Calculated properties

Calculations on a 5-layer WS2 slab with the stacking sequence AbA BcB AbA BaB AcA (sites lettered from the bottom, anions in capitals) with HSE06 on r2SCAN+rVV10 geometries (remark: not checked against measurements) yield an average electrostatic potential at the atoms of layer 2 relative to those of layer 1 (layers numbered from the bottom) of -41.4 mV, an average electrostatic potential at the atoms of layer 3 relative to those of layer 2 (layers numbered from the bottom) of 48.8 mV, an average electrostatic potential at the atoms of layer 4 relative to those of layer 3 (layers numbered from the bottom) of -0.2 mV and an average electrostatic potential at the atoms of layer 5 relative to those of layer 4 (layers numbered from the bottom) of -54.3 mV.
With LAK + Boltzmann transport with a constant mean free path, we obtain for HfOsGe [P-62m] (r2SCAN structure) (remark: not checked against measurements) a [ρ(B) − ρ(0)]/ρ(0) (orbital, B ⊥ J, mean of three axes, Bλ = 100 T nm) of 1.2 %, a [ρ(B) − ρ(0)]/ρ(0) (orbital, B ⊥ J, mean of three axes, Bλ = 1000 T nm) of 48 %, a longitudinal Lorentz-force magnetoresistance Δρ/ρ0 (three-axis mean, B × mean free path = 100 T nm) of 0.51 % and a longitudinal Lorentz-force magnetoresistance Δρ/ρ0 (three-axis mean, B × mean free path = 1000 T nm) of 11 %.
Calculations on interstitial N at the coincidence interface of B20 CoSi(001) with bcc Ta(110) (most stable site, one solute atom per 1.15 nm², matched at 6:15 surface cells, rotated by 1°, Ta strained by 2.7% and -3.2%) with r²SCAN (remark: an idealized interface, with no sites tried inside the Ta; the host has moments that may be an artifact; the interface was relaxed in a higher electronic state) yield a shortest N-Ta distance from the solute of 1.99 Å, a Bader partial charge of the N impurity atom of -1.73 e and a Voronoi cell volume of the N solute of 10.9 Å3.
With r2SCAN+rVV10, we obtain for the etch step (*Si)3SiF + HF(g) → (*Si)2SiF2 + *SiH (HF breaking the Si-Si back bond) on Si(111) with one F bonded to every outermost Si atom (1.15 nm² cell) a ΔE_ZPE for the barrier measured from the adsorbed state of -0.11 eV, a ΔZPE of the transition state relative to the separated reactants of -0.06 eV, a ΔZPE of adsorption before reaction of 0.06 eV and a difference in zero-point vibrational energy between the product and the separated reactants of 0.03 eV.
Calculations on F_O in amorphous In-Ga-Zn-O (In:Ga:Zn = 1:1:2) (charge +1, as a fluoride ion, with F bonded to Zn at 2.01 Å, Zn at 2.02 Å, In at 2.24 Å) with r²SCAN (remark: a learned potential made the glass) yield an ω_max of the defect (harmonic, host fixed) of 394 1/cm and a Bader charge on that F atom of -0.79 e.
With harmonic transition-state theory on RPBE//rev-vdW-DF2, we obtain for the reaction Ru(dmbd)* → Ru* + dmbd* on Ru(0001) (dmbd: 2,3-dimethylbutadiene) (remark: DFT didn't follow the whole path) a log10 of the forward rate constant in s⁻¹ at 200 °C of -4.0, a log10 of the forward rate constant in s⁻¹ at 300 °C of -1.3, a log10 of the forward rate constant in s⁻¹ at 400 °C of 0.5 and a 300 °C reverse rate constant per site at unit coverages, log10(k/s⁻¹) of 4.8.
With r2SCAN + a Boltzmann size-effect model, we obtain for BaAg5 [P6/mmm] ((10-11) top surface, current in that plane and perpendicular to [-12-10], single crystal with fully diffuse surfaces) (remark: not checked against measurements; its bulk resistivity comes from a calculation that missed its lab check) a thin-film resistivity at 295 K and 5 nm thickness of 51.2 uOhm cm, a thin-film resistivity at 295 K and 10 nm thickness of 38.3 uOhm cm and a thin-film resistivity at 295 K and 20 nm thickness of 31.9 uOhm cm.
Calculations on scission of surface-bound Ir(CH2CHCH2)3 into surface-bound Ir(CH2CHCH2)2 and CH2CHCH2 on Ir(111) with r2SCAN+rVV10//rev-vdW-DF2 (remark: this method puts whole depositions too far uphill) yield a ΔE_rxn (species adsorbed separately) of -3.53 eV.
Calculations on antisite silicon on the nitrogen sublattice in beta-Si3N4 [P63/m] (charge -1, C1 but nearly Cs symmetry, atom: the defect's Si, with 3 Si as neighbours) with PBEsol at r2SCAN's lattice yield a highest local vibrational mode (LVM) frequency with only this atom allowed to move of 515 1/cm.
Calculations on amorphous indium gallium oxide (In:Ga = 1:2 in atomic ratio) with interstitial fluorine (mean over sites, Fermi level at the conduction band minimum, against ½F2) with HSE06 (remark: a learned potential made the glass; not checked against measurements) yield an E^f (q = -1) of -3.19 eV.
Calculations on an isolated slab of 7 cation layers cleaved from bulk α-Ga2O3 (corundum, R-3c) along the (01-12) plane (indexed on a 5.0 × 5.0 × 13.4 Å cell, bare) with r2SCAN+rVV10 (remark: not checked against measurements) yield a mean bond length in cation plane 1 from the higher-E_vac surface of 1.877 Å, a mean bond length in cation plane 2 from the higher-E_vac surface of 1.980 Å, a mean bond length in cation plane 3 from the higher-E_vac surface of 1.982 Å, a mean bond length in cation plane 4 from the higher-E_vac surface of 1.984 Å, a mean bond length in cation plane 5 from the higher-E_vac surface of 1.976 Å and a mean bond length in cation plane 6 from the higher-E_vac surface of 1.994 Å.
With PBE0-D3(BJ)//ωB97X-D3(BJ), we obtain for the reaction B(OH)3(g) → B(OH)2(g) + OH(g) (remark: not checked against measurements) a dissociation energy at 0 K of 6.11 eV.
Calculations on the Si⁺ + F + 2e⁻ channel of gas-phase SiF electron ionization with CCSD(T)//ωB97X-D3(BJ) (remark: not checked against measurements) yield an Eth (thermochemical, 0 K) of 14.16 eV.
Calculations on the reaction O-H* + HfCl4 → O-HfCl3* + HCl at a full inhibitor layer of (dimethylamino)trimethylsilane (bound by SiMe3(NMe2) + H* → SiC3H9* + C2H7N; 2.7 per nm²), less one molecule per cell, on amorphous MoO3 with an OH density of 4.1 nm⁻², as a model of native Mo oxide (1.46 nm² cell, gas at 10 Pa) with transition-state theory on rev-vdW-DF2//r2SCAN+rVV10 (remark: not checked against measurements; a surface atom is drawn up, over an unknown barrier; an unconfirmed saddle; one patch of a glass that a learned potential made; with estimated vibrations) yield a lg(r_net / s⁻¹) per site, competing pathways excluded, T = 150 °C of 3.9, a lg(r_net / s⁻¹) per site, competing pathways excluded, T = 250 °C of 3.3 and a lg(r_net / s⁻¹) per site, competing pathways excluded, T = 350 °C of 2.9.
With rev-vdW-DF2//r2SCAN+rVV10, we obtain for gaseous GaFBr2 (remark: only r2SCAN+rVV10 has a lab check's verdict) a dimerisation energy per dimer, negative if bound of -1.37 eV.
Calculations on the electron-induced dipolar dissociation of gaseous SiHFCl into H⁻ and SiFCl⁺ with r2SCAN-D4//ωB97X-D3(BJ) (remark: not checked against measurements) yield an Eth (thermochemical, 0 K) of 11.25 eV.
Calculations on the CHCHCHCHCHC + O → CCHCHCHCHC + OH reaction with all species adsorbed on Rh(111) with rev-vdW-DF2 (remark: this method missed its lab check) yield a transition-state energy relative to the separately adsorbed reactants of 1.35 eV.
With HSE06, we obtain for an As dangling bond (backed by one As, one Ga and one In) with added F near the interface of Al2O3 on As-terminated In0.5Ga0.5As(001) (1.3 Å into the In0.5Ga0.5As from interface 2, the lower As-terminated (001) face of In0.5Ga0.5As against Al2O3) (remark: one site in one model; the passivant doesn't stay bonded at the defect; the defect moves or rebonds away from this site) a net spin polarization N↑ − N↓ in charge state -2 of 0.00 Bohr magnetons, a length of the shortest bond formed by the F atom, with Al, charge state -2 of 1.697 Å and an IAO charge on the fluorine atom (q = -2) of -0.60 e.
Calculations on a free-standing (101) film of 7 cation layers cut from rutile (P42/mnm) SnO2 (bare) with one-shot HSE06 on r2SCAN+rVV10 orbitals and geometries (remark: this method missed its lab check; the k-mesh can miss a band edge) yield an ionization energy (IE) from the bulk VBM to the mean vacuum level of the two faces of 8.66 eV.
With ωB97M-V/SMD//B3LYP-D4 with no outer waters, we obtain for the aqueous equilibrium [NbO(OH)4(H2O)]⁻ + C3H4O4 ⇌ [NbO(C3H2O4)(OH)2(H2O)]⁻ + 2 H2O (ligand, in any protonation state: malonate) (remark: not checked against measurements, and ωB97M-V/SMD's mean absolute error on binding constants is 8.1 log units) a log K at 25 °C of 13.1 and a standard Gibbs free energy of reaction at 25 °C of -74.6 kJ/mol.
With r2SCAN-D4//ωB97X-D3(BJ), we obtain for gaseous CCl2 (name: dichloromethylene) an adiabatic ionisation energy of 8.90 eV.
With r²SCAN, we obtain for a Zn atom (bonded to 4 O; 2.42 Å from the defect) at interstitial H (charge -1; as a hydroxyl; nearest metals Zn at 2.4 Å, Zn at 2.4 Å, Ga at 2.7 Å, In at 3.0 Å and Zn at 3.4 Å) in a-InGaZnO4 at a low density of 5.24 g/cm³ (remark: such values missed their lab check; a learned potential made the glass; metals trap two of the electrons, and in HSE06 such forms are almost never as stable as charge +1; includes a lasting rearrangement of the glass) a nuclear quadrupole coupling constant C_Q of ⁶⁷Zn of -18.7 MHz and a ηQ of 0.83.
Calculations on cyclo[CH2CHCHCHCH2CHCHCH]* → cyclo[CH2CHCHCHCHCHCHCH]* + H* on Si-terminated PtSi(011) (b < a < c) with RPBE//rev-vdW-DF2 yield a forward activation barrier from the adsorbed reactant of 0.74 eV.
With PBEsol (partly with r2SCAN force constants) + T-matrix and Boltzmann transport, we obtain for substitutional boron on the gallium site in wurtzite GaN [P63mc] (neutral, 1e20 defects/cm³, 300 K, relaxation-time approximation) (remark: the same calculation in r2SCAN missed its lab check; from a small supercell, whose images affect the defect strongly) a frequency at which the cumulative κL reaches 50% of its total of 2.4 THz and a phonon mean free path at 50% cumulative thermal conductivity of 670 nm.
With RPBE on rescaled rev-vdW-DF2 geometries, we obtain for Mg-substituted Pd(100) (one host atom replaced in the top layer) (remark: the same calculation in rev-vdW-DF2 missed its lab check on pure metals) a ΔE_sub (Mg from Mg(s), Pd to Pd(s)) of -1.90 eV and an E_seg (vs. equivalent site 3.9 Å deep, negative when this site is preferred) of 0.22 eV.
Calculations on a slab model of the orthorhombic Pca21 ZrO2 (001) surface (free-standing, 6 cation layers) (polar axis c, 1×2 cell, with 2 × (OH⁻ added on the positive face and H⁺ added on the negative face), doped with 1 Sr for Zr and 1 O vacancy per 53 Å² cell, dopants in the outermost cation layer at the polarization's positive face) with one-shot HSE06 on r2SCAN+rVV10 orbitals and geometries (remark: not checked against measurements) yield an energy to dissolve NaCl-structure SrO in the host and precipitate monoclinic ZrO2 of -1.286 eV per Sr.
Calculations on an O vacancy with added 2 H near the interface of amorphous SiO2 on amorphous InGaZnO4 (model 2) (0.5 Å into the amorphous SiO2 from interface 2) with HSE06 (remark: one site in one model; includes a wider rearrangement of the stack; not checked against measurements) yield a dissociation energy into 2 separate interstitial H atoms 5.0 Å into amorphous SiO2 (positive if bound), Fermi level at the conduction band minimum of amorphous InGaZnO4 of 2.80 eV.
Calculations on Ge:Sb (Fd-3m, [Sb] = 8.1×10²⁰ cm⁻³, 1.85% of Ge sites) (periodic array of neutral dopants, at the undoped r2SCAN lattice, no spin-orbit coupling, conduction band edge taken at L) with HSE06 on r2SCAN geometries (remark: not checked against measurements) yield an energy of the zone-centre electron valley measured from the conduction-band edge, without doping of -0.035 eV, a doping-induced shift of the Γ valley relative to the conduction band edge of 0.019 eV, an undoped-host conduction valley offset from the CBM at 0.81 along Γ→X of 0.318 eV and a shift in CB valley position relative to EC after doping, at 0.81 of the distance from the zone center to X of -0.002 eV.
Calculations on an unsupported 5-cation-layer ZrO2 (-111) slab cleaved from the monoclinic P21/c phase (2×1 cell, bare) with r2SCAN+rVV10 (remark: not checked against measurements) yield an average bond length d_avg in cation layer 1 from the surface (mean of both sides of the slab) of 2.123 Å, an average bond length d_avg in cation layer 2 from the surface (mean of both sides of the slab) of 2.143 Å and an average bond length d_avg in cation layer 3 from the surface (mean of both sides of the slab) of 2.142 Å.
Calculations on an inhibitor layer of phenol (bound by phenol → C6H5O* + ½ H2) on Mo (110), bare (1.54 nm² cell) with r2SCAN+rVV10 (remark: this method missed its lab check on layers' densities and losses) yield an incremental reaction energy per molecule from 0 to 0.7 molecules per nm² of -3.28 eV, an incremental reaction energy per molecule from 0.7 to 1.3 molecules per nm² of -3.30 eV, an incremental reaction energy per molecule from 1.3 to 2 molecules per nm² of -3.90 eV and an incremental reaction energy per molecule from 2 to 2.6 molecules per nm² of -2.99 eV.
With r2SCAN+SOC, we obtain for Ti2Pd3 [Cmcm] (r2SCAN structure, axes c < b < a) a G/A (ballistic) across (111) of 0.470 ×10¹⁵ S/m².
Calculations on the gas-phase reaction HfCpCl3 + Si(OCH3)(OSiH3)3 → Hf(OSi(OSiH3)3)CpCl2 + CH3Cl (second reactant: a molecular model of a methoxy group; surface modeled: silica) with ωB97X-D3(BJ) yield a length of the reacting Hf–Cl bond in the first reactant of 2.35 Å, a MBO(Hf–Cl) for the reacting bond in the first reactant of 1.10, a Hirshfeld stockholder charge of the first reactant's hafnium atom of 0.56 e, a C–O interatomic distance for the bond undergoing reaction in the second reactant of 1.42 Å, a BO_Mayer(C–O) of the reacting bond in reactant 2 of 0.87 and a Hirshfeld atomic charge q(C) in the second reactant of -0.02 e.